ZrTiSi4 in Amm2, Al substituting for Si (site 4 of 4), 1 in 20
functional: GGA-PBEsol
substitution energy: 0.13 eV

NaLiAl2O4 in C2/m, substitutional Ag on the Na site (AgNa), 1 in 4
functional: r²SCAN
remark: doubtful: it includes the strain energy of another functional's geometry
substitution energy: 3.85 eV

Ba2LaCu2TaO8 in P4/mmm, Ga substituting for Cu, 1 in 4
functional: MACE-MPA-0 (machine-learned potential)
substitution energy: -2.56 eV

alpha-calcium pentafluoroaluminate, substitutional In on the Al site (InAl), 1 in 4
functional: MACE-MPA-0 (machine-learned potential)
substitution energy: 4.52 eV

CuOsO3 in R-3c, substitutional Au on the Cu site (AuCu), 1 in 8
functional: GGA-PBE
substitution energy: 2.47 eV

SnSi4Ge5 in I-4m2, Ga substituting for Si (site 1 of 2), 1 in 12
functional: PET-MAD-S 1.6 (machine-learned potential)
substitution energy: -0.29 eV

InAlO3 in R3c, substitutional Si on the Al site (SiAl), 1 in 8
functional: GGA-PBE
remark: doubtful: it includes the strain energy of another functional's geometry
substitution energy: 2.32 eV

Li3Zn in Fm-3m, substitutional Sn on the Zn site (SnZn), 1 in 8
functional: MACE-MPA-0 (machine-learned potential)
substitution energy: -1.23 eV

SiPCl in P1, substitutional Te on the Cl site (TeCl), 1 in 10
functional: revPBE+D3(BJ)
remark: doubtful: it includes the strain energy of another functional's geometry
substitution energy: 1.53 eV

In2PSb in R3m, substitutional Sn on the Sb site (SnSb), 1 in 7
functional: r2SCAN+SOC
remark: doubtful: it includes the strain energy of another functional's geometry
substitution energy: 0.89 eV

NaNbO3 (sodium niobate) in R3c, substitutional Ti on the Nb site (TiNb), 1 in 8
functional: GGA-PBE
remark: doubtful: it includes the strain energy of another functional's geometry
substitution energy: 1.39 eV

HfNbAl6 in C2/m, substitutional Fe on the Al site (FeAl) (next to 8 Al, 3 Hf and 1 Nb), 1 in 18
functional: GGA-PBE
substitution energy: 1.00 eV

HfTiSbP in P63mc, substitutional As on the P site (AsP), 1 in 8
functional: GGA-PBE
substitution energy: 0.76 eV

Na2Mn2AsSb in P4mm, substitutional Sn on the Sb site (SnSb), 1 in 4
functional: GGA-PBEsol
remark: not the ground state
substitution energy: 0.59 eV

cubic calcium fluoride, substitutional S on the F site (SF), 1 in 16
functional: SevenNet-l3i5 (machine-learned potential)
remark: doubtful
substitution energy: 6.65 eV

ScInGa2O6 in P-3m1, substitutional Zn on the Ga site (ZnGa), 1 in 6
functional: GGA-PBEsol
substitution energy: 2.86 eV